Computed values

Formula; Symmetry; Case; Theory; Remark; Formation energy [eV]
ScZn₃GaO₆; R3m, No. 160; neutral gallium-on-zinc antisite defect (Ga_Zn) (site 3 of 3), relative to the pure elements, supercell of 33 atoms; DFT (LDA); doubtful: it includes the strain energy of another functional's geometry; 0.16